Calculated properties

(110)-oriented silicon terminated with one hydrogen per topmost surface atom, reaction BuSH → SBu* + H* (by S-H scission, opening one of the surface's Si-Si bonds; BuSH = butanethiol), 1.25 nm² cell / r²SCAN+rVV10 / newly formed H-Si bond length in the product 1.49 Å / newly formed S-Si bond length in the product 2.14 Å